Calculated properties

When W-site Sn in Zn₃WN₄ (No. 31) is calculated with r2SCAN, against HSE06's band edges, the defect's deepest level, from the nearer band edge is 0.86 eV.
When Sr-site Na in Sr₂HfO₄ (No. 138) is calculated with r2SCAN, against HSE06's band edges, the defect's deepest level, from the nearer band edge is 1.13 eV and the defect's acceptor level, above the valence-band top is 1.13 eV.
We ran r2SCAN+rVV10, against HSE06's band edges on an interstitial H atom in Cu₂In₂Te₃S (No. 5) and found that its defect's deepest level, from the nearer band edge is 0.36 eV, its defect's donor level, below the conduction-band bottom is 0.36 eV, its defect's acceptor level, above the valence-band top is 0.63 eV and its formation energy of interstitial H⁺ at the valence-band top is 1.23 eV.
We ran r2SCAN+rVV10, against HSE06's band edges on As-site Ge in stibioclaudetite (SbAsO₃) and found that its defect's deepest level, from the nearer band edge is 1.81 eV, its defect's donor level, below the conduction-band bottom is 2.69 eV and its dopant acceptor level above the valence-band top is 1.81 eV.
When Ge-site Zn in magnesium germanium diarsenide (MgGeAs₂) (No. 122) is calculated with r2SCAN, against HSE06's band edges, the defect's deepest level, from the nearer band edge is 0.54 eV.
When Al-site Ag in Ga₃AlP₄ (No. 121) is calculated with r2SCAN, against HSE06's band edges, the defect's deepest level, from the nearer band edge is 1.00 eV.
When Li on Mg's site in Mg4CdSe5 (P3m1) is calculated with r2SCAN+rVV10, against HSE06's band edges, the defect's deepest level, from the nearer band edge is 0.52 eV, the defect's acceptor level, above the valence-band top is 0.52 eV, the defect's classical barrier to capture is 0.37 eV and the peak energy of the acceptor's emission is 1.17 eV.
When an interstitial H atom in Ca₄As₃ (No. 55) is calculated with r2SCAN+rVV10, against HSE06's band edges, the defect's deepest level, from the nearer band edge is 0.44 eV, the defect's donor level, below the conduction-band bottom is 0.44 eV, the defect's acceptor level, above the valence-band top is 0.84 eV and the formation energy of interstitial H⁺ at the valence-band top is 0.30 eV.
When Zn-site Li in Zn₂GaPN₄ (No. 82) is calculated with r2SCAN, against HSE06's band edges, the defect's deepest level, from the nearer band edge is 0.54 eV, the defect's acceptor level, above the valence-band top is 0.54 eV, the defect's classical barrier to capture is 2.72 eV and the peak energy of the acceptor's emission is 2.68 eV.
We ran r2SCAN, against HSE06's band edges on interstitial Fe in triclinic WO3 (P-1) and found that its defect's deepest level, from the nearer band edge is 1.19 eV.
We ran r2SCAN, against HSE06's band edges on interstitial F in Ca3Mg9Al8Si12O48 (C2) and found that its defect's deepest level, from the nearer band edge is 2.34 eV and its defect's acceptor level, above the valence-band top is 2.34 eV.
We ran r2SCAN, against HSE06's band edges on Os on Sn's site in Ca7SnN6 (Ibam) and found that its defect's deepest level, from the nearer band edge is 1.04 eV.
When In on V's site in Bi24V2O41 (P222) is calculated with r2SCAN, against HSE06's band edges, the defect's deepest level, from the nearer band edge is 0.49 eV, the peak of the defect's emission is 1.68 eV and the defect's classical barrier to capture is 1.13 eV.
We ran r2SCAN, against HSE06's band edges on an interstitial Be atom in TiSn₇O₁₆ (No. 71) and found that its defect's deepest level, from the nearer band edge is 0.80 eV.
We ran r2SCAN, against HSE06's band edges on Y-site Na in Gd2S3-type yttrium sesquioxide (No. 62) and found that its defect's deepest level, from the nearer band edge is 1.14 eV.
We ran r2SCAN, against HSE06's band edges on Si-site B in Y₂Si₄CN₆ (No. 14) and found that its defect's deepest level, from the nearer band edge is 1.73 eV and its dopant acceptor level above the valence-band top is 1.73 eV.
We ran r2SCAN, against HSE06's band edges on the Ba vacancy in barium digermanate (BaGe₂O₅) (No. 64) and found that its defect's deepest level, from the nearer band edge is 1.44 eV.
We ran r2SCAN, against HSE06's band edges on an interstitial Cu atom in lanthanum dimolybdate (La₂Mo₂O₉) (No. 1) and found that its defect's deepest level, from the nearer band edge is 1.80 eV.
We ran r2SCAN, against HSE06's band edges on an interstitial Zn atom in GaNb₃O₉ (No. 26) and found that its defect's deepest level, from the nearer band edge is 0.41 eV.
When Ag-site Pd in YAg₃P₂S₈ (No. 15) is calculated with r2SCAN+rVV10, against HSE06's band edges, the defect's deepest level, from the nearer band edge is 1.40 eV, the defect's donor level, below the conduction-band bottom is 2.32 eV and the dopant acceptor level above the valence-band top is 1.57 eV.
We ran r2SCAN, against HSE06's band edges on interstitial Mg in α-PbO2-type magnesium difluoride and found that its defect's deepest level, from the nearer band edge is 2.45 eV.
We ran r2SCAN, against HSE06's band edges on Lu-site Na in lutetium digermanate (Lu₂Ge₂O₇) (No. 12) and found that its defect's deepest level, from the nearer band edge is 1.97 eV.
When interstitial Fe in Ga4SnO8 (C2/m) is calculated with r2SCAN, against HSE06's band edges, the defect's deepest level, from the nearer band edge is 1.22 eV.
When Te-site Sb in Zn₄Te₃Se (No. 215) is calculated with r2SCAN+rVV10, against HSE06's band edges, the defect's deepest level, from the nearer band edge is 0.50 eV and the defect's acceptor level, above the valence-band top is 0.50 eV.
When an interstitial H atom in RaErAuSe₃ (No. 63) is calculated with r2SCAN+rVV10, against HSE06's band edges (remark: 4f levels left out), the defect's deepest level, from the nearer band edge is 0.92 eV, the defect's donor level, below the conduction-band bottom is 0.92 eV and the defect's acceptor level, above the valence-band top is 1.04 eV.
We ran r2SCAN+rVV10, against HSE06's band edges on Se-site As in Nd₅AgSe₈ (No. 82) (remark: 4f levels left out) and found that its defect's deepest level, from the nearer band edge is 0.76 eV, its defect's donor level, below the conduction-band bottom is 1.37 eV and its dopant acceptor level above the valence-band top is 0.76 eV.
When interstitial H in LaBiOS2 (P4/nmm) is calculated with a hydrogen-like model (on r2SCAN+rVV10's band mass) (remark: a hydrogen-like estimate), the defect's deepest level, from the nearer band edge is 0.00 eV and the defect's donor level, below the conduction-band bottom is 0.00 eV.
When an interstitial Al atom in Zn₂HfO₄ (No. 12) is calculated with r2SCAN, against HSE06's band edges, the defect's deepest level, from the nearer band edge is 1.06 eV.
When Ca-site Sn in calcium metagermanate perovskite (No. 62) is calculated with r2SCAN, against HSE06's band edges, the defect's deepest level, from the nearer band edge is 1.03 eV.
When an interstitial H atom in BaCu₂GeSe₄ (No. 152) is calculated with r2SCAN+rVV10, against HSE06's band edges, the defect's deepest level, from the nearer band edge is 0.70 eV, the defect's donor level, below the conduction-band bottom is 0.97 eV, the defect's acceptor level, above the valence-band top is 0.70 eV and the formation energy of interstitial H⁺ at the valence-band top is 0.98 eV.
We ran r2SCAN+rVV10, against HSE06's band edges on P-site Ge in tristrontium diphosphide (Sr₃P₂) (No. 122) and found that its defect's deepest level, from the nearer band edge is 0.19 eV and its Ge's donor level below the conduction-band bottom is 0.19 eV.
We ran a hydrogen-like model (on r2SCAN+rVV10's band mass) on Si-site B in AgCuCdSiTe₄ (No. 82) (remark: a hydrogen-like estimate) and found that its defect's deepest level, from the nearer band edge is 0.04 eV and its dopant acceptor level above the valence-band top is 0.04 eV.